| Compound | Case | Method | Remark | Equilibrium charge state for EF = E_VBM of 4H-SiC [e] | Stable charge q for a Fermi energy at the 4H-SiC conduction-band edge [e] |
|---|---|---|---|---|---|
| a Si vacancy near the interface of SiO2 on the polar faces of 4H-SiC | 3.2 Å into the 4H-SiC from interface 1, the Si face, (0001), of 4H-SiC against SiO2, at a site bonded to 4 C | HISS | one site in one model; shallow levels aren't counted; the defect moves or rebonds away from this site | 2 | -3 |